DFT results

decomposition of surface-bound CH₂F₂ to surface-bound CHF₂ and hydrogen adatom on Rh(111) | optB88-vdW//rev-vdW-DF2 (remark: the same calculation in rev-vdW-DF2 missed its lab check) | barrier height from the adsorbed reactant to the transition state: 0.77 eV | transition-state energy relative to the gas-phase reactant: 0.48 eV
clean (110) surface of tungsten, reaction Hf(NMe2)4 → C8H23HfN4* + H* (by C-H scission; Hf(NMe2)4 = tetrakis(dimethylamido)hafnium) at a full inhibitor layer of 2,2,6,6-tetramethyl-3,5-heptanedione (enol) (bound by Hthd → C11H19O2* + ½ H2; 1.3 per nm²), 1.48 nm² of surface per supercell | r2SCAN+rVV10 (remark: not checked against measurements) | ETS relative to the separated reactants: 0.21 eV | ETS − EIS, with the adsorbed state as initial state (IS): 1.14 eV | shift of the transition-state energy by the inhibitor, inhibited less uninhibited surface, each at its best site: 3.83 eV
Si(110) with H termination away from the reaction site, reaction Si4H10(g) → Si2H5* + Si2H5* (dissociative adsorption) at two bonded surface atoms (bare Si and bare Si), slab model with a 1.25 nm² lateral cell | HSE06-D3(BJ)//r2SCAN+rVV10 with a CCSD(T) cluster correction (remark: r2SCAN+rVV10 missed its lab check on barriers; a lower path may exist; crowded by its periodic images) | surface reaction barrier from the adsorbed reactant, E_act: 0.70 eV | ETS relative to separated reactants: -0.10 eV | Ea,rev: 2.70 eV | ΔE‡_overall, largest rise from any state to a subsequent one: 0.70 eV
w-AlN:In with In at 41.7% of cation sites, 0 GPa, one Al₂₈In₂₀N₄₈ quasirandom supercell, spatially uniform +P to −P switching through P6_3/mmc | HSE06 on r2SCAN+rVV10 geometries | calculated band gap (at the transition state): 2.4 eV
ZB GaAs, (O_As–Hᵢ) defect complex, charge +2, atom: Ga with 1 O at 2.05 Å and 3 As at 2.42 to 2.50 Å, 2.1 Å from the defect | PBEsol ΔSCF on r2SCAN geometries (remark: such values missed their lab check, which had only other elements; one k-point can split like atoms by about 0.3 eV) | Ga 2p binding energy shift with respect to the pristine bulk: 0.79 eV
chlorinated monoclinic HfO₂(-111) surface at a Cl coverage of 9.2 nm⁻², reaction HfBr* + 3 Cl* → Hf vacancy + HfCl3Br(g) at a top Hf atom (originally bonded to 4 O and 3 Cl), periodic surface cell, 1.31 nm² in area | ωB97M-V//r2SCAN+rVV10 (remark: not checked against measurements; includes the strain of a crowded layer; may include a rearrangement of the surface) | etch product desorption energy: 1.75 eV
clean (100) surface of TiN, reaction HBpin → C6H12BO2* + H* (by C-H scission, on the surface's metal atoms; HBpin = pinacolborane), surface cell area 1.16 nm², p = 10 Pa | transition-state theory on r2SCAN+rVV10 (remark: this method missed its lab check on sticking probabilities; assumes that the H is carried off; with estimated vibrations) | log10 of the net rate per site in s⁻¹ at 150 °C, for this reaction in the absence of competing ones: -11.0 | log10 of the net rate per site in s⁻¹ at 250 °C, for this reaction in the absence of competing ones: -6.6 | log10 of the net rate per site in s⁻¹ at 350 °C, for this reaction in the absence of competing ones: -4.0 | log10 of the net rate per site in s⁻¹ at 450 °C, for this reaction in the absence of competing ones: -3.5
polar orthorhombic (Pca21) ZrO2 with B on 6.25% of the cation sites and compensating vacancies on 1.56% of the O sites, stress-free, one quasi-random Zr30B2O63 cell | r2SCAN+rVV10 (remark: not checked against measurements) | lattice constant a: 5.266 Å | unit-cell parameter b: 5.046 Å | c: 5.088 Å
Kr–I pair (neutral atoms, isolated), lowest electronic state located, positive if the negative end points away from I | scalar-relativistic r2SCAN | dipole moment μ at an interatomic distance of 0.7 Å: -2.14 D | dipole moment μ at an interatomic distance of 0.8 Å: -1.74 D | dipole moment μ at an interatomic distance of 0.9 Å: -1.64 D | dipole moment μ at an interatomic distance of 1 Å: -1.79 D | dipole moment μ at an interatomic distance of 1.1 Å: -1.98 D | dipole moment μ at an interatomic distance of 1.2 Å: -2.07 D
the reaction Ni(EtCp)* → Ni(cyclo[C(CHCH3)CHCHCHCH])* + H* on Ni/Si-terminated NiSi(111) | r2SCAN+rVV10//rev-vdW-DF2 (remark: the same calculation in rev-vdW-DF2 missed its lab check; the barrier may be too low, as DFT didn't follow the whole path) | barrier height from the adsorbed reactant to the transition state: 0.72 eV
diamond-cubic Ge, Znᵢ, at the experimental lattice parameters, charge state +2 | r²SCAN | 4-atom average of the Ge net atomic charge (Bader) at 2.6 Å from the defect center: -0.11 e | 6-atom average of the Ge net atomic charge (Bader) at 2.9 Å from the defect center: -0.04 e | 5-atom average of the Ge net atomic charge (Bader) at 4.7 Å from the defect center: 0.01 e
low-density amorphous InGaZnO₄ (4.75 g/cm³), Zn atom (bonded to 3 O; to 4 O without the defect; 3.85 Å from the defect) at an O vacancy (charge 0; the missing O was bonded to 1 In and 3 Zn; nearest metals Zn at 1.6 Å, In at 1.6 Å, Zn at 2.3 Å, Zn at 3.0 Å and Zn at 3.1 Å) | r²SCAN (remark: not checked against measurements; a learned potential made the glass; includes a lasting rearrangement of the glass; with the core hole its sign may differ) | initial-state Zn 1s core-level shift (CLS) from the mean Zn binding energy in the defect-free film: 0.04 eV | Zn 1s binding energy shift without final-state effects, relative to the same atom in the absence of the defect: 0.18 eV
reaction Ru(C2H5)Cp(CO)* → Ru(C2H5)(Cp)* + CO* on Ru(0001) | harmonic transition-state theory on rev-vdW-DF2 (remark: this method missed its lab check on barriers) | log10(k1/s⁻¹), forward step, T = 200 °C: 11.7 | log10(k1/s⁻¹), forward step, T = 300 °C: 12.0 | log10(k1/s⁻¹), forward step, T = 400 °C: 12.3 | log₁₀(k_−1/s⁻¹), reverse step, per site with θ = 1 for each reacting adsorbate, T = 300 °C: 9.3
MeOH adsorbed on GaN(0001), with NH2 on three in four of the top Ga atoms and NH3 on the rest, coverage 0.95 per nm², intact | r2SCAN+rVV10 (remark: the slab has an unscreened polarization field) | sum of the net atomic Bader charges over the adsorbate: -0.05 e | vacuum level shift upon adsorption: 0.17 eV
Cu3Sn [P63/mmc] | r2SCAN + Boltzmann transport (remark: this method missed its lab check) | ρa(295 K), phonon-limited: 7.56 micro-ohm cm | ρph along the c axis at 295 K: 6.35 micro-ohm cm | orientationally averaged phonon-limited resistivity at 295 K: 7.10 micro-ohm cm
gas-phase reaction AlMeCl2 → AlMeCl + Cl | PBE0-D3(BJ) (remark: not checked against measurements) | enthalpy of bond dissociation at 298 K: 483.7 kJ mol⁻¹ | entropy of reaction, ΔS_rxn (T = 298 K, P = 1 bar): 137 J/(mol K)
non-crystalline SiO₂ with 4.1 surface OH groups per square nanometer, tetrakis(dimethylamido)hafnium adsorbed on a full inhibitor layer of methanesulfonic acid (bound by MeSO3H + OH* → CH3SO3* + H2O; 3.4 per nm²), less one molecule per cell,, 1.45 nm² of surface per supercell | r2SCAN+rVV10 (remark: not checked against measurements; one patch of a glass that a learned potential made; the slab has a lower form) | molecular adsorption energy (negative if bound): -0.84 eV
Ru on Hf's site in free-standing monolayer 1T-HfS2 | rev-vdW-DF2 (remark: a lower bound, as the guest's own compounds aren't counted; not checked against measurements) | neutral defect formation energy under Hf-rich conditions, with μ_Ru referenced to hcp Ru: 5.02 eV | neutral defect formation energy under S-rich conditions, with μ_Ru referenced to hcp Ru: 0.30 eV
4H-SiC [P63mc], O on C's site next to interstitial F, in its lowest form at each charge | DD-r2SCAN (remark: not checked against measurements) | trap level Et − Ev (0/+): 2.98 eV | pressure coefficient of ε(+1/0) − EV: 10 meV/GPa | pressure derivative of the (+1/0) level depth below the conduction-band minimum: -7 meV/GPa
reactant complex for gas-phase abstraction from BBr₃ by SiH₃ to give BBr₂ and SiH₃Br, doublet state | r2SCAN-D4//ωB97X-D3(BJ) (remark: not checked against measurements) | relative enthalpy at 298 K (vs. separated reactants): -54.2 kJ mol⁻¹
reaction IrCl(CO)3(g) + 1/4 Si2H6(g) → Ir(s) + 1/2 SiCl2(g) + 3 CO(g) + 3/4 H2(g) | r2SCAN+rVV10//rev-vdW-DF2 (remark: this method missed its lab check, putting depositions too far uphill) | electronic energy change of the reaction, ΔE: 2.03 eV | Gibbs free energy change at 200 °C for gaseous reactants and products each at 1 bar: -0.07 eV | Gibbs free energy change at 300 °C for gaseous reactants and products each at 1 bar: -0.47 eV | Gibbs free energy change at 400 °C for gaseous reactants and products each at 1 bar: -0.86 eV
CH₃CH(ads) → CH₂CH(ads) + H(ads) on Si-terminated tetragonal WSi₂(112) | harmonic transition-state theory on rev-vdW-DF2 (remark: this method missed its lab check on barriers) | log₁₀(k_−1/s⁻¹), reverse step, per site with θ = 1 for each reacting adsorbate, T = 300 °C: 3.5
a-In–Ga–Zn–O with cation ratio In:Ga:Zn = 1:1:2, In atom (neighbours O at 2.02, 2.08, 2.11, 2.14 and 2.57 Å; nearest metal Zn at 3.06 Å; 5.0 Å from the defect) at an O vacancy (charge +1; the missing O was bonded to 2 In and 1 Ga; nearest metals In at 2.1 Å, Ga at 2.5 Å, In at 2.6 Å, Zn at 3.1 Å and In at 4.0 Å) | LAK on r2SCAN geometries (remark: a learned potential made the glass; this form is never the stable one in HSE06) | s-orbital spin population in the atom's PAW sphere: 0.001 electrons | p component of the local spin magnetization in the PAW sphere: 0.000 electrons | l = 2 spin population in the atom's PAW augmentation sphere: 0.000 electrons
F-covered monoclinic HfO₂(-111), 18.3 F atoms/nm², top Hf atom (originally bonded to already come out onto the surface, 6.3 Å from its site, and has 6 F) carrying 1 acac (the surface has 1 F fewer), restructured surface, 1.31 nm² supercell | r2SCAN+rVV10 (remark: the surface has many rebuilt forms, and lower ones may exist; the surface is metastable, as it has a lower form) | net Bader charge on the Hf atom: 2.83 e | net Bader charge of all ligands: -0.50 e | outward shift of the Hf atom: -0.30 Å | shortest surface bond of the Hf atom: 2.06 Å | number of unbroken bonds between the Hf atom and the surface: 3
gas-phase dissociative electron attachment e⁻ + ZnEt(CF3) → ZnEt + CF3⁻ | PBE0-D3(BJ)//ωB97X-D3(BJ) (remark: not checked against measurements) | thermochemical onset at 0 K: 1.47 eV
Co(cyclo[CCHCHCHCH]) adsorbed on Co/Si-terminated CoSi(100) | r2SCAN+rVV10//rev-vdW-DF2 (remark: the same calculation in rev-vdW-DF2 missed its lab check; the slab's lower magnetic state isn't used) | E_f [reference phases: Co(s), CH₄(g), H₂(g)]: 5.93 eV
Pd₂Si [P-62m], (10-11) surface, outer planes as cut: PdSi/Si/Pd/Pd at depths of 0.0/0.5/0.7/1.2 Å | rev-vdW-DF2 (remark: not checked against measurements) | surface energy γ (at mid-range chemical potentials): 1.8 J m⁻² | surface energy γ (Si-poor limit): 1.8 J m⁻² | surface energy γ (Si-rich limit): 1.7 J m⁻²
gas-phase ion-pair formation e⁻ + SiCpH → SiH⁺ + Cp⁻ + e⁻ | B2GP-PLYP-D3(BJ)//ωB97X-D3(BJ) (remark: not checked against measurements) | thermochemical onset at 0 K: 9.16 eV
one Pt atom on defect-free freestanding single-layer 1H-NbS₂, at the site where it adsorbs | rev-vdW-DF2 | QTAIM charge of Pt: 0.14 e | μ_Pt (Hirshfeld): 0.00 Bohr magnetons | total spin moment of the cell: 0 Bohr magnetons | shortest Pt-S distance: 2.33 Å | shortest Pt-Nb distance: 2.77 Å
gaseous W(vinyl)Cl4, name: tetrachloro(vinyl)tungsten | ωB97M-V//ωB97X-D3(BJ) (remark: not checked against measurements) | first adiabatic ionization energy: 8.32 eV
dissociative ionization of gaseous GaH(NH₂)₂ into Ga(NH₂)₂ + H⁺ + 2 e⁻ by electron impact | B2GP-PLYP-D3(BJ)//ωB97X-D3(BJ) (remark: not checked against measurements) | thermochemical onset at 0 K: 17.06 eV
gas-phase reaction CH3C(CH2)OH → CH2CCH2 + H2O | ωB97M(2)//PBE0-D3(BJ) (remark: the same calculation in ωB97M-V missed its lab check on main-group barriers) | activation enthalpy at 298 K (one step): 334.7 kJ mol⁻¹